DFT results

[r2SCAN+rVV10] low-cristobalite SiO₂(101) (single-silanol coverage: 4.9 nm⁻²), band of the O-H stretch of weakly hydrogen-bonded OH bonded to Si (one mode per cell) at the reacting site before the step O-SiMe3* + ZrCp(NMe2)3 → O-Zr(C5H5)(NMe2)2* + SiMe3(NMe2) (earlier: SiMe3(NMe2) binds at O-H and loses NMe2 as HNMe2), 1.6 nm² supercell (remark: such values missed their lab check in r2SCAN+rVV10): harmonic frequency = 3695 cm⁻¹, harmonic frequency ω of the deuterated analog (D for H) = 2691 cm⁻¹